Relaxed structures from a DFT study of Au on Al's site at the Al core of the 90° Shockley partial in AlSb (F-43m)

They can include metastable forms and reference structures, such as a clean host or a free molecule. Learned potentials proposed many of the starting structures, and made any amorphous part.

The defect in the dipole's cell (Al287AuSb288), relaxed in r2SCAN:
576
Lattice="21.3824 -21.4636 0.0156 23.9224 21.4636 -0.0279 0 0 17.4789" pbc="T T T"
Sb 22.257 -18.34 0.02
Al 24.758 -17.435 0.025
Sb 24.639 -14.759 0.014
Sb 17.072 -14.748 0.015
Al 19.603 -13.855 0.017
Al 27.126 -13.817 0.006
Sb 11.957 -11.177 0.026
Sb 19.565 -11.176 0.012
Al 22.092 -10.283 0.008
Sb 22.127 -7.604 0.005
Al 24.649 -6.702 0.001
Al 32.133 -6.747 0.018
Al 9.399 -6.644 0.021
Sb 32.194 -4.07 0.018
Sb 9.335 -3.954 0.025
Sb 24.778 -4.021 -0.002
Al 4.192 -3.119 0.022
Al 19.782 -3.134 -0.002
Al 1.254 0.454 0.033
Sb 8.329 3.139 0.003
Sb 38.588 3.088 0.015
Al 25.542 4.038 -0.008
Al 41.114 4.037 -0.005
Sb 18.156 6.682 -0.011
Sb 25.677 6.714 -0.004
Sb 33.322 6.652 0.036
Al 20.661 7.585 -0.011
Al 28.215 7.606 0.004
Al 35.868 7.577 0.004
Sb 20.713 10.26 -0.001
Sb 28.268 10.289 0.001
Al 15.721 11.125 0.022
Al 23.218 11.175 -0.007
Al 30.804 11.189 0.017
Sb 23.191 13.855 -0.008
Sb 30.793 13.88 0.001
Al 18.188 14.673 -0.012
Al 25.703 14.758 -0.008
Sb 25.596 17.436 -0.015
Al 20.553 18.314 -0.017
Sb 3.811 -0.452 0.107
Al 8.861 0.482 0.118
Al 33.296 3.949 0.089
Sb 15.695 13.784 0.07
Al 34.717 -3.277 0.212
Au 15.055 0.657 0.278
Sb 35.25 -0.666 0.734
Al 12.934 0.784 1.614
Sb 37.896 -0.665 1.933
Sb 13.309 -3.941 2.047
Al 13.255 -6.635 2.133
Sb 31.34 -0.498 2.124
Al 18.857 0.421 2.139
Al 26.453 0.466 2.101
Sb 19.213 3.091 2.148
Sb 11.924 3.228 2.108
Al 9.476 7.643 2.124
Sb 18.492 -18.324 2.197
Al 21.008 -17.423 2.203
Sb 20.876 -14.752 2.198
Sb 28.368 -14.718 2.175
Al 15.755 -13.892 2.2
Al 23.39 -13.858 2.196
Sb 15.75 -11.191 2.193
Sb 23.346 -11.183 2.189
Sb 30.828 -11.17 2.167
Al 18.293 -10.288 2.198
Al 25.853 -10.278 2.189
Al 33.346 -10.349 2.178
Al 10.689 -10.244 2.215
Sb 33.337 -7.703 2.183
Sb 18.333 -7.601 2.202
Sb 25.882 -7.605 2.183
Sb 10.701 -7.534 2.207
Al 20.876 -6.709 2.191
Al 28.393 -6.719 2.178
Sb 5.518 -3.987 2.212
Sb 21.007 -4.029 2.193
Sb 28.492 -4.042 2.174
Al 38.263 -3.307 2.189
Al 15.938 -3.175 2.175
Al 31.002 -3.173 2.197
Al 23.548 -3.117 2.178
Al 8.05 -3.031 2.244
Sb 23.891 -0.449 2.158
Al 42.805 0.475 2.156
Sb 4.62 3.115 2.191
Sb 26.819 3.129 2.163
Al 37.182 3.895 2.196
Al 21.74 4.004 2.16
Al 29.4 4 2.176
Al 7.076 4.086 2.157
Al 14.364 4.204 2.16
Sb 37.132 6.613 2.182
Sb 21.898 6.683 2.172
Sb 29.494 6.688 2.181
Sb 14.442 6.837 2.192
Al 16.963 7.608 2.179
Al 24.415 7.604 2.177
Al 32.051 7.561 2.229
Sb 16.977 10.265 2.201
Sb 24.476 10.285 2.18
Sb 32.085 10.268 2.201
Al 19.471 11.159 2.184
Al 26.999 11.193 2.183
Sb 19.434 13.828 2.186
Sb 26.987 13.877 2.18
Al 21.926 14.74 2.177
Al 29.515 14.791 2.187
Sb 21.81 17.414 2.167
Al 24.3 18.328 2.166
Sb 23.945 21 2.176
Al 35.833 -6.858 2.297
Sb 16.324 -0.552 2.272
Al 5.151 0.464 2.254
Sb 34.531 3.039 2.323
Sb 35.797 -4.206 2.425
Sb 7.773 -0.352 2.413
Al 33.788 0.459 2.656
Sb 12.768 -0.417 4.048
Al 38.911 0.456 4.237
Al 12.161 -3.027 4.284
Sb 27.582 -0.453 4.32
Sb 41.5 -0.462 4.279
Al 22.632 0.451 4.349
Al 30.088 0.465 4.251
Sb 15.536 3.104 4.298
Sb 22.998 3.117 4.341
Al 25.545 4.028 4.342
Al 41.109 4.027 4.347
Al 10.72 4.146 4.317
Sb 10.713 6.798 4.306
Al 20.554 18.333 4.345
Sb 22.262 -18.339 4.386
Al 24.763 -17.435 4.391
Sb 17.069 -14.76 4.379
Sb 24.633 -14.765 4.381
Al 19.601 -13.866 4.381
Al 27.13 -13.863 4.376
Sb 11.957 -11.193 4.392
Sb 19.568 -11.188 4.377
Sb 27.077 -11.197 4.371
Al 22.093 -10.292 4.374
Al 29.579 -10.322 4.357
Al 14.487 -10.246 4.373
Sb 29.574 -7.668 4.363
Sb 22.132 -7.615 4.368
Sb 14.508 -7.54 4.352
Al 32.093 -6.888 4.369
Al 17.077 -6.692 4.396
Al 24.65 -6.705 4.365
Al 9.453 -6.552 4.398
Sb 32.09 -4.253 4.359
Sb 39.489 -4.103 4.402
Sb 17.169 -4.011 4.41
Sb 24.776 -4.03 4.357
Sb 9.482 -3.82 4.406
Al 4.162 -3.131 4.384
Al 19.743 -3.12 4.369
Al 27.295 -3.126 4.354
Sb 3.809 -0.458 4.376
Sb 20.045 -0.448 4.38
Al 1.276 0.46 4.357
Sb 30.655 3.097 4.387
Sb 38.563 3.113 4.362
Sb 8.235 3.262 4.379
Al 18.036 3.999 4.352
Sb 33.316 6.639 4.442
Sb 18.159 6.675 4.365
Sb 25.685 6.71 4.354
Al 20.664 7.576 4.36
Al 28.224 7.611 4.36
Al 35.868 7.56 4.376
Al 13.205 7.668 4.375
Sb 13.203 10.312 4.374
Sb 20.71 10.251 4.363
Sb 28.284 10.302 4.363
Al 15.729 11.109 4.395
Al 23.213 11.168 4.365
Al 30.822 11.219 4.377
Sb 15.715 13.758 4.441
Sb 23.183 13.846 4.362
Sb 30.838 13.925 4.368
Al 18.189 14.691 4.381
Al 25.692 14.748 4.361
Sb 25.575 17.423 4.352
Al 15.257 0.417 4.487
Al 33.282 3.934 4.508
Al 34.512 -3.302 4.602
Al 8.82 0.674 4.73
Sb 34.007 -0.681 5.14
Al 11.16 0.675 5.84
Sb 31.347 -0.664 6.303
Sb 30.827 -11.169 6.545
Al 28.372 -6.755 6.549
Sb 28.442 -4.09 6.547
Sb 21.02 -4.031 6.538
Al 30.955 -3.295 6.53
Al 23.56 -3.118 6.541
Sb 23.893 -0.45 6.522
Sb 37.907 -0.51 6.474
Al 26.425 0.482 6.516
Al 42.79 0.459 6.469
Sb 19.257 3.103 6.54
Sb 26.796 3.143 6.537
Sb 11.911 3.182 6.461
Al 14.407 4.043 6.501
Al 21.778 4.009 6.535
Al 29.362 4.032 6.543
Sb 14.433 6.712 6.526
Sb 21.911 6.689 6.544
Al 9.473 7.637 6.506
Al 24.428 7.597 6.543
Sb 24.475 10.277 6.547
Al 26.997 11.174 6.549
Sb 26.969 13.854 6.545
Al 21.926 14.745 6.545
Al 29.492 14.755 6.547
Sb 21.812 17.425 6.533
Al 24.305 18.337 6.537
Sb 23.972 21.014 6.514
Sb 18.466 -18.337 6.563
Al 20.989 -17.439 6.569
Sb 20.864 -14.764 6.569
Sb 28.359 -14.714 6.58
Al 23.379 -13.871 6.567
Al 15.799 -13.849 6.567
Sb 15.772 -11.163 6.553
Sb 23.334 -11.196 6.561
Al 18.314 -10.287 6.565
Al 25.841 -10.293 6.553
Al 33.335 -10.316 6.575
Al 10.693 -10.244 6.576
Sb 33.331 -7.667 6.582
Sb 18.356 -7.611 6.561
Sb 25.862 -7.623 6.553
Sb 10.708 -7.532 6.577
Al 35.841 -6.848 6.635
Al 20.89 -6.708 6.551
Al 13.26 -6.611 6.556
Sb 5.471 -4.033 6.563
Sb 13.315 -3.903 6.555
Al 38.226 -3.192 6.565
Al 7.984 -3.07 6.571
Al 15.928 -3.052 6.607
Al 4.895 0.446 6.621
Al 18.823 0.443 6.609
Sb 4.598 3.123 6.571
Al 37.278 4.015 6.583
Al 7.063 4.089 6.589
Sb 29.481 6.713 6.554
Sb 37.191 6.699 6.559
Al 16.939 7.578 6.552
Al 32.034 7.594 6.596
Sb 16.966 10.241 6.578
Sb 32.08 10.291 6.569
Al 19.468 11.133 6.55
Sb 19.444 13.799 6.551
Sb 35.81 -4.195 6.715
Sb 7.379 -0.451 6.68
Sb 34.736 3.087 6.699
Sb 16.227 -0.382 6.812
Al 35.474 0.503 7.021
Sb 11.152 -0.434 8.333
Al 11.801 -3.035 8.64
Sb 27.748 -0.447 8.639
Al 39.162 0.446 8.607
Al 30.343 0.462 8.603
Al 27.118 -13.817 8.75
Sb 27.088 -11.152 8.743
Al 14.499 -10.268 8.741
Al 22.094 -10.285 8.747
Al 29.596 -10.272 8.725
Sb 14.544 -7.576 8.716
Sb 22.13 -7.606 8.741
Sb 29.619 -7.604 8.736
Al 17.1 -6.702 8.743
Al 24.651 -6.7 8.738
Sb 39.483 -4.129 8.722
Sb 17.232 -4.027 8.736
Sb 24.78 -4.019 8.73
Al 19.796 -3.133 8.732
Al 27.305 -3.11 8.726
Sb 20.174 -0.472 8.712
Sb 41.671 -0.468 8.694
Al 22.692 0.458 8.707
Sb 8.305 3.117 8.735
Sb 23.019 3.124 8.725
Sb 30.684 3.119 8.703
Sb 15.632 3.265 8.72
Al 25.554 4.038 8.728
Al 41.116 4.034 8.736
Al 10.743 4.113 8.651
Al 18.124 4.08 8.732
Sb 18.199 6.736 8.738
Sb 25.681 6.714 8.734
Sb 10.709 6.766 8.682
Al 13.217 7.606 8.71
Al 20.699 7.614 8.732
Al 28.217 7.601 8.743
Al 35.868 7.577 8.744
Sb 13.212 10.258 8.719
Sb 20.726 10.282 8.74
Sb 28.263 10.282 8.741
Al 23.229 11.186 8.733
Sb 23.192 13.862 8.731
Sb 30.774 13.86 8.741
Al 18.188 14.672 8.727
Al 25.702 14.759 8.732
Sb 25.589 17.435 8.725
Al 20.556 18.313 8.723
Sb 22.245 -18.344 8.76
Al 24.742 -17.437 8.764
Sb 17.073 -14.751 8.756
Sb 24.632 -14.76 8.754
Al 19.606 -13.862 8.759
Sb 11.958 -11.178 8.766
Sb 19.569 -11.183 8.754
Al 9.375 -6.672 8.764
Al 32.129 -6.739 8.755
Sb 32.193 -4.063 8.757
Sb 9.284 -3.993 8.768
Al 4.181 -3.122 8.762
Al 1.24 0.45 8.777
Al 8.663 0.427 8.829
Sb 38.588 3.086 8.756
Al 33.294 3.949 8.826
Sb 33.321 6.652 8.774
Al 15.718 11.121 8.761
Al 30.797 11.176 8.757
Sb 15.695 13.781 8.809
Sb 3.79 -0.457 8.854
Al 34.717 -3.275 8.951
Al 15.098 0.679 9.075
Sb 35.251 -0.665 9.475
Al 12.74 0.669 10.166
Sb 37.897 -0.665 10.673
Sb 13.335 -3.892 10.768
Al 26.474 0.468 10.835
Sb 11.937 3.178 10.808
Sb 18.492 -18.326 10.941
Al 21.008 -17.426 10.949
Sb 20.877 -14.755 10.942
Sb 28.362 -14.728 10.914
Al 15.755 -13.892 10.941
Al 23.389 -13.859 10.939
Sb 15.752 -11.191 10.934
Sb 23.346 -11.183 10.93
Sb 30.822 -11.165 10.903
Al 18.295 -10.291 10.937
Al 25.852 -10.275 10.931
Al 33.34 -10.342 10.907
Sb 33.334 -7.696 10.918
Sb 18.34 -7.605 10.939
Sb 25.88 -7.601 10.924
Sb 10.715 -7.52 10.944
Al 20.881 -6.711 10.927
Al 28.39 -6.714 10.918
Al 13.269 -6.598 10.864
Sb 21.02 -4.032 10.926
Sb 28.489 -4.036 10.914
Al 38.263 -3.307 10.929
Al 30.999 -3.169 10.936
Al 15.983 -3.069 10.899
Al 23.559 -3.114 10.914
Sb 31.332 -0.493 10.861
Sb 23.922 -0.448 10.885
Al 19.055 0.44 10.931
Al 42.812 0.474 10.905
Sb 4.604 3.11 10.929
Sb 19.292 3.116 10.917
Sb 26.826 3.133 10.904
Al 37.181 3.895 10.936
Al 21.799 4.026 10.917
Al 29.405 4.004 10.916
Al 7.061 4.072 10.887
Al 14.383 4.154 10.878
Sb 37.131 6.613 10.922
Sb 21.923 6.701 10.918
Sb 29.499 6.692 10.922
Sb 14.448 6.798 10.915
Al 9.464 7.647 10.857
Al 16.962 7.609 10.923
Al 24.435 7.615 10.921
Sb 16.974 10.265 10.941
Sb 24.483 10.293 10.921
Sb 32.091 10.273 10.942
Al 19.471 11.16 10.925
Al 27.004 11.195 10.924
Sb 19.434 13.829 10.927
Sb 26.984 13.877 10.921
Al 21.927 14.742 10.919
Al 29.51 14.786 10.929
Sb 21.81 17.416 10.91
Al 24.301 18.33 10.911
Sb 23.955 21.003 10.935
Al 10.696 -10.233 10.955
Al 35.832 -6.857 11.035
Sb 5.503 -3.995 10.954
Al 8.031 -3.044 10.993
Sb 16.565 -0.449 10.984
Al 5.12 0.458 11.012
Al 32.056 7.566 10.97
Sb 34.529 3.04 11.062
Sb 35.797 -4.205 11.164
Sb 7.721 -0.371 11.184
Al 33.783 0.46 11.393
Sb 12.823 -0.407 12.685
Al 12.186 -2.997 13.015
Sb 41.498 -0.462 13.022
Al 30.087 0.467 12.995
Al 38.911 0.456 12.977
Sb 15.548 3.111 13.033
Al 10.71 4.142 12.993
Sb 10.711 6.795 13.026
Sb 22.268 -18.339 13.134
Al 24.769 -17.438 13.138
Sb 17.069 -14.759 13.12
Sb 24.635 -14.766 13.124
Al 19.601 -13.865 13.122
Al 27.132 -13.865 13.115
Sb 11.961 -11.185 13.132
Sb 19.569 -11.187 13.117
Sb 27.077 -11.198 13.11
Al 22.094 -10.29 13.114
Al 29.579 -10.32 13.096
Al 14.49 -10.232 13.108
Sb 29.572 -7.666 13.102
Sb 22.132 -7.613 13.109
Sb 14.514 -7.523 13.083
Al 32.092 -6.887 13.106
Al 17.081 -6.667 13.117
Al 24.649 -6.702 13.107
Al 9.463 -6.542 13.134
Sb 32.087 -4.251 13.097
Sb 39.489 -4.102 13.143
Sb 17.186 -3.984 13.122
Sb 24.775 -4.026 13.1
Sb 9.502 -3.811 13.138
Al 4.168 -3.128 13.132
Al 19.77 -3.116 13.105
Al 27.295 -3.122 13.097
Sb 20.188 -0.459 13.148
Sb 27.581 -0.449 13.067
Al 1.293 0.461 13.121
Al 22.726 0.454 13.107
Sb 23.028 3.125 13.104
Sb 30.656 3.1 13.129
Sb 38.563 3.114 13.102
Sb 8.235 3.241 13.101
Al 18.046 4.006 13.093
Al 25.565 4.036 13.094
Al 41.109 4.027 13.088
Sb 18.166 6.682 13.104
Sb 25.696 6.718 13.101
Al 20.67 7.583 13.1
Al 28.233 7.618 13.103
Al 35.87 7.566 13.116
Al 13.199 7.68 13.075
Sb 13.2 10.322 13.096
Sb 20.713 10.256 13.104
Sb 28.291 10.309 13.105
Al 15.727 11.112 13.133
Al 23.216 11.173 13.106
Al 30.829 11.227 13.117
Sb 23.185 13.85 13.103
Sb 30.847 13.933 13.107
Al 18.189 14.692 13.122
Al 25.695 14.752 13.103
Sb 25.58 17.427 13.097
Al 20.554 18.334 13.087
Sb 3.834 -0.454 13.163
Al 15.331 0.415 13.165
Al 33.283 3.937 13.249
Sb 33.318 6.643 13.183
Sb 15.715 13.761 13.18
Al 34.51 -3.302 13.341
Al 8.874 0.66 13.458
Sb 34.004 -0.68 13.879
Al 11.253 0.679 14.521
Sb 31.345 -0.666 15.046
Sb 37.902 -0.51 15.212
Al 42.788 0.461 15.211
Sb 11.887 3.212 15.153
Al 14.358 4.113 15.171
Sb 14.419 6.767 15.236
Al 9.485 7.632 15.237
Sb 18.468 -18.335 15.304
Al 20.992 -17.437 15.313
Sb 20.865 -14.762 15.311
Sb 28.371 -14.716 15.316
Al 23.381 -13.87 15.308
Al 15.799 -13.844 15.304
Sb 15.771 -11.157 15.289
Sb 23.335 -11.194 15.302
Sb 30.831 -11.173 15.28
Al 18.312 -10.276 15.299
Al 25.842 -10.292 15.292
Al 33.338 -10.318 15.307
Al 10.699 -10.233 15.316
Sb 33.332 -7.669 15.318
Sb 18.351 -7.598 15.29
Sb 25.861 -7.622 15.293
Sb 10.721 -7.519 15.313
Al 28.373 -6.756 15.29
Al 20.889 -6.706 15.293
Al 13.273 -6.591 15.288
Sb 28.441 -4.091 15.289
Sb 5.495 -4.018 15.305
Sb 21.02 -4.031 15.286
Sb 13.354 -3.884 15.279
Al 30.954 -3.297 15.271
Al 38.224 -3.191 15.304
Al 8.017 -3.062 15.311
Al 23.56 -3.118 15.288
Al 15.969 -3.007 15.323
Sb 23.917 -0.453 15.302
Al 18.857 0.427 15.3
Al 26.441 0.483 15.277
Sb 4.622 3.124 15.314
Sb 19.24 3.095 15.286
Sb 26.805 3.145 15.289
Al 21.761 4.011 15.282
Al 29.368 4.036 15.289
Al 37.277 4.017 15.322
Al 7.088 4.087 15.318
Sb 21.908 6.689 15.286
Sb 29.486 6.717 15.297
Sb 37.191 6.701 15.298
Al 16.936 7.587 15.285
Al 24.426 7.6 15.284
Al 32.038 7.6 15.338
Sb 16.967 10.248 15.316
Sb 24.478 10.28 15.288
Sb 32.086 10.299 15.309
Al 19.469 11.136 15.29
Al 27.001 11.181 15.289
Sb 19.445 13.802 15.291
Sb 26.979 13.862 15.285
Al 21.927 14.746 15.286
Al 29.505 14.768 15.287
Sb 21.814 17.426 15.275
Al 24.306 18.338 15.28
Sb 23.969 21.015 15.261
Al 35.841 -6.847 15.374
Al 4.983 0.455 15.39
Sb 34.736 3.088 15.439
Sb 35.809 -4.194 15.453
Sb 7.501 -0.43 15.479
Sb 16.286 -0.356 15.502
Al 35.471 0.503 15.759
Sb 11.461 -0.342 17.095
Al 39.156 0.447 17.344
Al 30.347 0.46 17.349
Al 11.873 -3.004 17.379
Sb 27.753 -0.451 17.396
Sb 41.662 -0.469 17.429
Sb 30.688 3.117 17.446
Sb 15.426 3.286 17.416
Al 17.983 4.006 17.446
Al 10.766 4.125 17.38
Sb 10.721 6.775 17.421
Al 13.224 7.622 17.446
Sb 27.092 -11.153 17.48
Al 14.498 -10.267 17.479
Al 29.603 -10.278 17.465
Sb 14.541 -7.576 17.453
Sb 29.622 -7.61 17.475
Al 17.097 -6.701 17.478
Sb 39.481 -4.128 17.461
Sb 17.221 -4.028 17.469
Al 27.304 -3.112 17.47
Sb 20.127 -0.471 17.463
Al 22.657 0.454 17.463
Sb 23.003 3.119 17.466
Sb 13.214 10.271 17.459
